Simulation summary

r2SCAN predicts that V3GeC2 (space group P63/mmc, No. 194) has a formation energy of -0.5 eV/atom.
r²SCAN+rVV10 gives Ba4PdSeBr2 (space group P2/m) a formation energy of -1.7 eV/atom.
r2SCAN predicts that RbNaPuO3 (space group P21/m) has a formation energy of -2.5 eV/atom.
r2SCAN predicts that Sc3IrGe3 (space group Pnma) has a formation energy of -0.9 eV/atom.
r2SCAN gives Y2CuSn6 (space group Cmmm, No. 65) a formation energy of -0.4 eV/atom.
r2SCAN gives CaGa5 (space group I4/mmm) a formation energy of -0.3 eV/atom.
r2SCAN gives Sc6Ga2Sn (space group Immm, No. 71) a formation energy of -0.5 eV/atom.
r²SCAN+U gives SrNiF5 (space group P212121, No. 19) a formation energy of -2.9 eV/atom.
r²SCAN+rVV10 gives Cs2TlYCl6 (space group P21/c, No. 14) a formation energy of -2.3 eV/atom.
r²SCAN+rVV10 predicts that Na3InCl6 (space group P-31c) has a formation energy of -1.9 eV/atom.
r2SCAN gives Ba2PdIr3O12 (space group R-3m) a formation energy of -1.3 eV/atom.
r2SCAN gives TiMo3B4 (space group Amm2, No. 38) a formation energy of -0.7 eV/atom.
r2SCAN gives Sr2Ru7B8 (space group P42/m, No. 84) a formation energy of -0.4 eV/atom.
r2SCAN gives SrPd3Si2 (space group Imma, No. 74) a formation energy of -0.8 eV/atom.
r2SCAN gives Cu2AuIn4 (space group R-3m) a formation energy of -0.1 eV/atom.
r2SCAN gives MoGaGe (space group Fdd2) a formation energy of -0.1 eV/atom.
r2SCAN gives Y5TiAs6 (space group C2/m, No. 12) a formation energy of -1.6 eV/atom.
r2SCAN gives Ti3Ni12Ga (space group P-6m2, No. 187) a formation energy of -0.4 eV/atom.
r2SCAN predicts that SrCa19 (space group P4/mmm, No. 123) has a formation energy of 0.0 eV/atom.
r2SCAN predicts that Ba2Ni2In3 (space group C2/m, No. 12) has a formation energy of -0.3 eV/atom.
r²SCAN+rVV10 predicts that CdHfBr6 (space group P-31c, No. 163) has a formation energy of -1.4 eV/atom.
r2SCAN predicts that HoCoGe2 (space group Cmcm, No. 63) has a formation energy of -0.6 eV/atom.
r2SCAN predicts that Ni5Zn2As (space group I4/mmm, No. 139) has a formation energy of -0.2 eV/atom.
r2SCAN gives Sc3Al3C (space group Fd-3m, No. 227) a formation energy of -0.5 eV/atom.